{"formula": "U2Co3Si", "sg": "P63/mmc", "case": "(10-10) surface, 8.7 Å film", "xc": "PET-OMat-S (machine-learned potential)", "surface energy [J/m2]": 1.95}
{"formula": "WAlO4", "sg": "Cmmm, No. 65", "case": "(100) surface, 12.7 Å slab", "xc": "GGA-PBEsol", "surface energy [J/m2]": 2.15}
{"formula": "GaAl3N3As", "sg": "P3m1, No. 156", "case": "(11-20) surface, 6.5 Å slab", "xc": "HSE06", "remark": "doubtful: it includes the strain energy of another functional's geometry", "surface energy [J/m2]": 0.64}
{"formula": "MoAl", "sg": "P4/nmm, No. 129", "case": "(100) surface, 9.6 Å slab", "xc": "WC", "remark": "doubtful: it includes the strain energy of another functional's geometry", "surface energy [J/m2]": 2.78}